compound  symmetry  system  functional  calculated electronic band gap [eV]
SrMg2PtGe  I4mm  -  r2SCAN+SOC  0.00
Cu7Zn2  -  (10-10) film, about 12 Å thick, with Ag for the outermost Cu  OFR2  0.00